α-cristobalite SiO2(101) with 4.9 single silanols per nm², etch step (*O)3GeF + HCl(g) → (*O)2GeClF + *OH (HCl breaking the Ge-O back bond; Ge in place of the reacting Si atom), 1.63 nm² cell
functional: r2SCAN+rVV10
equilibrium length of the product's new Ge-Cl bond: 2.11 angstrom
equilibrium length of the product's new O-H bond: 0.97 angstrom

Si(100)-(2×1), with one Cl on each dimer atom, etch step (*Si)2(*SiCl)GeCl + Cl2(g) → (*Si)(*SiCl)GeCl2 + *SiCl (Cl2 breaking the Ge-Si back bond; Ge in place of the reacting Si atom), 1.18 nm² cell
functional: r2SCAN+rVV10
d_Ge-Cl (new bond, product): 2.20 angstrom
d_Si-Cl (new bond, product): 2.12 angstrom

Si0.5Ge0.5(100)-(2×1), with one Cl on each dimer atom, etch step (*Ge)(*Si)(*SiCl)GeCl + Cl2(g) → (*Si)(*SiCl)GeCl2 + *GeCl (Cl2 breaking the Ge-Ge back bond), at the Ge that starts bonded to Cl at 2.16, Si at 2.40, Si at 2.47 and Ge at 2.44 Å, whose 2.44 Å bond breaks, 1.22 nm² cell
functional: r2SCAN+rVV10
remark: one random arrangement of the alloy
length of the new Ge-Cl bond in the product (shorter of two): 2.21 Å
length of the new Ge-Cl bond in the product (longer of two): 2.25 Å

Ge(110) with a single hydrogen atom chemisorbed on each first-layer germanium atom, etch step (*Ge)(*GeH)2GeH + HCl(g) → (*Ge)(*GeH)2GeCl + H2(g) (HCl replacing H), 1.36 nm² surface cell
functional: r2SCAN+rVV10
equilibrium length of the product's new Ge-Cl bond: 2.21 angstrom